Computed values

Compound & Symmetry & Theory & Remark & Enthalpy of mixing ΔH$_{mix}$ from the P2/m end members Mg$_{2}$ZrTiN$_{4}$ and Zn$_{2}$ZrTiN$_{4}$ [meV atom⁻¹] \\
\hline
monoclinic MgZnZrTiN$_{4}$ & P2/m, monoclinic & PET-MAD-S 1.6 (machine-learned potential) & doubtful: the cell and its end members may not have kept one structure & -2.886 \\